Simulation summary

LDA (SIESTA, unrelaxed, basis: double-ζ polarised, transmission mesh ang: 130) run on (21-30) GB in Ru interstitially doped with O at positions 1 and 2 finished: specific grain boundary resistance = 0.6568 fΩ m²
LDA (CP2K, unrelaxed, minimal basis) run on (11-21) GB in Ru with S substituting for Ru at the site of small Voronoi volume finished: specific grain boundary resistance = 0.486 fΩ m²
LDA (SIESTA, unrelaxed, basis: double-ζ polarised) run on a Σ5(210) grain boundary in Cu with S in hole 1, in a 2-fold cell finished: specific grain boundary resistance = 0.5424 fΩ m²
LDA (CP2K, unrelaxed, minimal basis) run on Cu Σ5(310) GB (form II) finished: specific grain boundary resistance = 0.2155 fΩ m²